DD-PBE0 predicts that Cl4GaOTa (C2) has a computed minimum vertical band gap of 3.740 eV.
GW (G0W0@HSE06) gives CuIn2PSe2 (I-4m2) (at 4 GPa) a computed minimum vertical band gap of 0.735 eV.
HSE gives Hg2Mg2Se3Te (P3m1) ((0001) plane strained biaxially by +2%, remaining dimensions unchanged) a computed minimum vertical band gap of 0.768 eV, an elastic strain energy of 7.475 meV per atom and an average in-plane stress (σxx + σyy)/2 (tensile > 0) of 1.940 GPa.
HSE06+D3(BJ) predicts that S2Te (C2) ((100) plane strained biaxially by +3.6%) has a computed minimum vertical band gap of 1.767 eV.
r²SCAN predicts that Al2AsBP2 (P3m1) ((10-10) plane strained biaxially by -0.5%) has a computed minimum vertical band gap of 1.508 eV.
HSE gives Hg4S3Se3Zn2 (P3m1) ((0001) plane strained biaxially by -0.75%) a computed minimum vertical band gap of 0.418 eV, an elastic strain energy of 0.897 meV per atom and an average in-plane stress (σxx + σyy)/2 (tensile > 0) of -0.748 GPa.
HSE gives Ag2AlInSe4 (I-4) a computed minimum vertical band gap of 1.599 eV.
HSE gives B4AsSb3 (I-42m) a computed minimum vertical band gap of 1.410 eV.